Calculated properties

YbMnIn5 intermetallic [#123] / MACE-MPA-0 (machine-learned potential) / elastic constant C44: 28.29 GPa / Poisson's ratio (Hill average): 0.270 / longitudinal speed of sound in a polycrystal: 3.156 km/s / transverse speed of sound in a polycrystal: 1.772 km/s / elastic Debye temperature: 202.8 K
CsNbCl3 (cesium niobium chloride) [#194] / PET-OMat-S (machine-learned potential) / elastic constant C44: 13.19 GPa / Poisson's ratio (Hill average): 0.176 / longitudinal speed of sound in a polycrystal: 2.956 km/s / transverse speed of sound in a polycrystal: 1.853 km/s / elastic Debye temperature: 196.6 K
Ta5MoCo4 intermetallic [#123] / EAM (force field) / elastic constant C44: 83.08 GPa / Poisson's ratio (Hill average): 0.391 / longitudinal speed of sound in a polycrystal: 4.027 km/s / transverse speed of sound in a polycrystal: 1.702 km/s / elastic Debye temperature: 233.6 K
Co5PtNi2 [I4/mmm] / PET-OMat-S (machine-learned potential) / elastic constant C44: 133.3 GPa / Poisson's ratio (Hill average): 0.237 / longitudinal speed of sound in a polycrystal: 5.036 km/s / transverse speed of sound in a polycrystal: 2.958 km/s / elastic Debye temperature: 432.4 K
Ni5Bi3In4 intermetallic [#156] / PET-OMat-S (machine-learned potential) / elastic constant C44: 19.73 GPa / Poisson's ratio (Hill average): 0.390 / longitudinal speed of sound in a polycrystal: 3.049 km/s / transverse speed of sound in a polycrystal: 1.295 km/s / elastic Debye temperature: 158.6 K
KInBa2Br6 (potassium indium barium bromide) [#146] / PET-OMAD-S (machine-learned potential) / elastic constant C44: 3.85 GPa / Poisson's ratio (Hill average): 0.397 / longitudinal speed of sound in a polycrystal: 2.226 km/s / transverse speed of sound in a polycrystal: 0.920 km/s / elastic Debye temperature: 89.98 K
CrMn3 intermetallic [#221] / r²SCAN / elastic constant C44: 163.2 GPa / Poisson's ratio (Hill average): 0.348 / longitudinal speed of sound in a polycrystal: 7.172 km/s / transverse speed of sound in a polycrystal: 3.465 km/s / elastic Debye temperature: 526.1 K
NiAg3 [P63/mmc] / SevenNet-l3i5 (machine-learned potential) / elastic constant C44: 34.70 GPa / Poisson's ratio (Hill average): 0.353 / longitudinal speed of sound in a polycrystal: 4.269 km/s / transverse speed of sound in a polycrystal: 2.035 km/s / elastic Debye temperature: 268.9 K
Ba3W2O9 [R-3m] / PET-OMat-S (machine-learned potential) / elastic constant C44: 45.97 GPa / Poisson's ratio (Hill average): 0.256 / longitudinal speed of sound in a polycrystal: 4.782 km/s / transverse speed of sound in a polycrystal: 2.738 km/s / elastic Debye temperature: 367.7 K
Pd6CdSb [P4/mmm] / PET-OMAD-S (machine-learned potential) / elastic constant C44: 67.36 GPa / Poisson's ratio (Hill average): 0.358 / longitudinal speed of sound in a polycrystal: 4.446 km/s / transverse speed of sound in a polycrystal: 2.089 km/s / elastic Debye temperature: 280.1 K
HfZrNi4 [P-3m1] / MACE-MPA-0 (machine-learned potential) / elastic constant C44: 47.97 GPa / Poisson's ratio (Hill average): 0.332 / longitudinal speed of sound in a polycrystal: 4.978 km/s / transverse speed of sound in a polycrystal: 2.498 km/s / elastic Debye temperature: 347.1 K
CoPtNi2Al4 [I4mm] / PET-OMat-S (machine-learned potential) / elastic constant C44: 108.4 GPa / Poisson's ratio (Hill average): 0.356 / longitudinal speed of sound in a polycrystal: 5.443 km/s / transverse speed of sound in a polycrystal: 2.571 km/s / elastic Debye temperature: 369.3 K
Zr3CrN4 (zirconium chromium nitride) [#166] / SevenNet-0 (machine-learned potential) / elastic constant C44: 92.19 GPa / Poisson's ratio (Hill average): 0.346 / longitudinal speed of sound in a polycrystal: 6.847 km/s / transverse speed of sound in a polycrystal: 3.323 km/s / elastic Debye temperature: 495.2 K
YZn2Ga2 intermetallic [#139] / PET-OMat-S (machine-learned potential) / elastic constant C44: 37.73 GPa / Poisson's ratio (Hill average): 0.308 / longitudinal speed of sound in a polycrystal: 4.266 km/s / transverse speed of sound in a polycrystal: 2.246 km/s / elastic Debye temperature: 282.4 K
MgPd5Cu2 [I4/mmm] / PET-MAD-S 1.6 (machine-learned potential) / elastic constant C44: 82.92 GPa / Poisson's ratio (Hill average): 0.357 / longitudinal speed of sound in a polycrystal: 4.485 km/s / transverse speed of sound in a polycrystal: 2.117 km/s / elastic Debye temperature: 292.8 K
Mo6SnSi (molybdenum tin silicide) [#123] / PET-MAD-S 1.6 (machine-learned potential) / elastic constant C44: 75.85 GPa / Poisson's ratio (Hill average): 0.362 / longitudinal speed of sound in a polycrystal: 5.503 km/s / transverse speed of sound in a polycrystal: 2.561 km/s / elastic Debye temperature: 343.3 K
Nb8Ag intermetallic [#139] / GFN1-xTB (tight binding) / elastic constant C44: 48.92 GPa / Poisson's ratio (Hill average): 0.364 / longitudinal speed of sound in a polycrystal: 4.227 km/s / transverse speed of sound in a polycrystal: 1.953 km/s / elastic Debye temperature: 249.7 K
Ni5PdAl2 intermetallic [#139] / EAM (force field) / elastic constant C44: 54.31 GPa / Poisson's ratio (Hill average): 0.327 / longitudinal speed of sound in a polycrystal: 4.242 km/s / transverse speed of sound in a polycrystal: 2.151 km/s / elastic Debye temperature: 306.2 K
W2RuB2 (tungsten ruthenium boride) [#127] / SevenNet-0 (machine-learned potential) / elastic constant C44: 106.6 GPa / Poisson's ratio (Hill average): 0.413 / longitudinal speed of sound in a polycrystal: 5.458 km/s / transverse speed of sound in a polycrystal: 2.105 km/s / elastic Debye temperature: 316.3 K
LiZn2AlSe4 (lithium zinc aluminum selenide) [#82] / PET-MAD-S 1.6 (machine-learned potential) / elastic constant C44: 33.56 GPa / Poisson's ratio (Hill average): 0.281 / longitudinal speed of sound in a polycrystal: 4.392 km/s / transverse speed of sound in a polycrystal: 2.422 km/s / elastic Debye temperature: 283.6 K
ScTiCu2 intermetallic [#123] / PET-OMat-S (machine-learned potential) / elastic constant C44: 49.38 GPa / Poisson's ratio (Hill average): 0.339 / longitudinal speed of sound in a polycrystal: 5.104 km/s / transverse speed of sound in a polycrystal: 2.520 km/s / elastic Debye temperature: 335.1 K
ZrPdAg intermetallic [#107] / MACE-MPA-0 (machine-learned potential) / elastic constant C44: 64.38 GPa / Poisson's ratio (Hill average): 0.341
Cd2Hg2STe3 [P3m1] / Stillinger-Weber (force field) / elastic constant C44: 17.00 GPa / Poisson's ratio (Hill average): 0.323 / longitudinal speed of sound in a polycrystal: 3.250 km/s / transverse speed of sound in a polycrystal: 1.664 km/s / elastic Debye temperature: 175.9 K
La2NAs [#123] / MACE-MPA-0 (machine-learned potential) / elastic constant C44: 38.65 GPa / Poisson's ratio (Hill average): 0.236 / longitudinal speed of sound in a polycrystal: 4.758 km/s / transverse speed of sound in a polycrystal: 2.796 km/s / elastic Debye temperature: 317.9 K
AgMn2SbTe4 [#121] / SevenNet-l3i5 (machine-learned potential) (remark: not the ground state) / elastic constant C44: 5.87 GPa / Poisson's ratio (Hill average): 0.412 / longitudinal speed of sound in a polycrystal: 2.763 km/s / transverse speed of sound in a polycrystal: 1.068 km/s / elastic Debye temperature: 111.5 K
Fe6GaIn intermetallic [#123] / PET-OMat-S (machine-learned potential) / elastic constant C44: 100.1 GPa / Poisson's ratio (Hill average): 0.311
NaAlSiO4 [I-4] / SevenNet-l3i5 (machine-learned potential) / elastic constant C44: 39.01 GPa / Poisson's ratio (Hill average): 0.244 / longitudinal speed of sound in a polycrystal: 6.491 km/s / transverse speed of sound in a polycrystal: 3.777 km/s / elastic Debye temperature: 520.2 K [measured: NaAlSiO4 (nepheline, P63): Poisson's ratio 0.24 (natural mineral, Southeast Tuva)]
SiI3 [#148] / PET-OMat-S+D3(BJ) (machine-learned potential) / elastic constant C44: 2.53 GPa / Poisson's ratio (Hill average): 0.230
Ga2Al4As5P [#156] / PET-OMat-S (machine-learned potential) / elastic constant C44: 33.90 GPa / Poisson's ratio (Hill average): 0.246 / Vickers hardness (empirical estimate): 6.078 GPa / longitudinal speed of sound in a polycrystal: 5.531 km/s / transverse speed of sound in a polycrystal: 3.211 km/s / elastic Debye temperature: 372.2 K
In3Ga5P6As2 [#160] / PET-OMAD-S (machine-learned potential) / elastic constant C44: 30.53 GPa / Poisson's ratio (Hill average): 0.283 / Vickers hardness (empirical estimate): 5.224 GPa / longitudinal speed of sound in a polycrystal: 4.928 km/s / transverse speed of sound in a polycrystal: 2.713 km/s / elastic Debye temperature: 317.9 K
KLiNb2Se6 [R3] / SevenNet-0 (machine-learned potential) / elastic constant C44: 3.34 GPa / Poisson's ratio (Hill average): 0.322
Pd12AuGe3 (palladium gold germanide) [#123] / PET-OMat-S (machine-learned potential) / elastic constant C44: 55.61 GPa / Poisson's ratio (Hill average): 0.381 / longitudinal speed of sound in a polycrystal: 4.248 km/s / transverse speed of sound in a polycrystal: 1.863 km/s / elastic Debye temperature: 251.7 K